Task: estimate the r2SCAN+rVV10 result for an antiparallel bilayer of SnS2 on GaS with its upper layer shifted 7/12 of the cell's long diagonal from AbbA AcB stacking (sites lettered from the bottom, anions in capitals, strained to a common lattice, AbbA BaC is at 1/3) (remark: not checked against measurements).
Answer: energy relative to AbbA BaC stacking 9.05 meV per unit cell, interlayer spacing between the facing atomic planes 3.197 Å and electrostatic potential step (vacuum above minus below) -16.4 mV

Q: What does LDA give for an antiparallel bilayer of CdI2-type CaCl2 on InSe in AbbA CbA stacking (sites lettered from the bottom, anions in capitals, strained to a common lattice) (remark: not checked against measurements)?
A: The energy relative to AbbA BaC stacking is 7.01 meV per unit cell, the interlayer spacing between the facing atomic planes is 2.891 Å, the electrostatic potential step (vacuum above minus below) is 155.9 mV, the interlayer shear mode of rigid layers is 18.5 cm-1 and the interlayer breathing mode of rigid layers is 32.9 cm-1.

Task: estimate the r2SCAN+rVV10 result for an antiparallel bilayer of SnS2 on GaSe with its upper layer shifted 7/12 of the cell's long diagonal from AbbA AcB stacking (sites lettered from the bottom, anions in capitals, strained to a common lattice, AbbA BaC is at 1/3) (remark: not checked against measurements).
Answer: energy relative to AbbA BaC stacking 9.72 meV per unit cell, interlayer spacing between the facing atomic planes 3.237 Å and electrostatic potential step (vacuum above minus below) -57.4 mV

Task: estimate the HSE06-D3(BJ) on r2SCAN+rVV10 geometries result for an antiparallel bilayer of SnSe2 on GaSe midway between AbbA BaC and AbbA CbA stacking (sites lettered from the bottom, anions in capitals, strained to a common lattice) (remark: not checked against measurements; sensitive to the layer spacing, which this method didn't relax).
Answer: energy relative to AbbA BaC stacking 19.79 meV per unit cell